Simulation summary

We ran HSE06 on an As atom occupying a Hf lattice site (AsHf) in monoclinic hafnium oxide [P2_1/c, #14] (spin-polarized, total moment 1 μB at charge state -2 and 0 μB at charge state -3) (remark: one charge is never the lowest (negative U); the same atoms are lower as another defect) and found that its (2-/3-) defect level above the top of the valence band is 5.11 eV and its (2-/3-) defect level below the bottom of the conduction band is 0.61 eV.
We ran DD-r2SCAN on Fe on Si's site in 3C-SiC [F-43m] (in its lowest form at each charge) (remark: not checked against measurements) and found that its (0/1-) defect level above the top of the valence band is 1.14 eV, its pressure coefficient of ε(0/-1) − E_V is 9 meV/GPa and its pressure coefficient of E_C − ε(0/-1) is -11 meV/GPa.